crystal; symmetry; system; functional; remark; result
Nb₅Sb; Cmmm; -; BEEF-vdW; -; density of states within about 0.2 eV of the Fermi level 0.870 states/eV per atom
Nb₃WAl₂B₂; P3m1; -; r2SCAN; -; density of states within about 0.2 eV of the Fermi level 0.373 states/eV per atom
CsBe₄Bi₃; P4/mmm; -; PBEsol+D3(BJ); -; density of states within about 0.2 eV of the Fermi level 0.072 states/eV per atom
Hf2InN; P63/mmc; -; HSE12; -; density of states within about 0.2 eV of the Fermi level 0.244 states/eV per atom
Fe₄PtNi; P6/mmm; -; PBEsol+SOC; -; "density of states within about 0.2 eV of the Fermi level 1.241 states/eV per atom; largest spin moment on one atom 1.840 μB; largest orbital moment on one atom, in size 0.043 μB"
MnCo₇; Fm-3m; at 9 GPa; WC; -; "density of states within about 0.2 eV of the Fermi level 1.590 states/eV per atom; spin polarisation near the Fermi level 3.40 %; largest spin moment on one atom 1.571 μB"
VPbGe; P3₁12; -; WC; doubtful: the smearing may have much effect on the result; "density of states within about 0.2 eV of the Fermi level 0.786 states/eV per atom; spin polarisation near the Fermi level 14.61 %; largest spin moment on one atom 0.206 μB"
PtPdHgIn; Pmmm; at 12 GPa; SCAN+rVV10; -; "density of states within about 0.2 eV of the Fermi level 0.394 states/eV per atom; mean Fermi velocity 7.261 10⁵ m/s"
MoCo3SiGe3; P1; at 7.5 GPa; vdW-DF-C09; -; density of states within about 0.2 eV of the Fermi level 0.791 states/eV per atom
TiCrIr6; P-6m2; -; rev-vdW-DF2; -; density of states within about 0.2 eV of the Fermi level 0.539 states/eV per atom
NiIrGe2; P21/m; -; PBEsol; -; density of states within about 0.2 eV of the Fermi level 0.353 states/eV per atom
Y₃RhAgPdGa₃; P-6; -0.75% uniaxial strain along [11-20]; r2SCAN; -; "density of states within about 0.2 eV of the Fermi level 0.770 states/eV per atom; energy relative to the unstrained cell 0.152 meV/atom; uniaxial stress, positive in tension -0.526 GPa"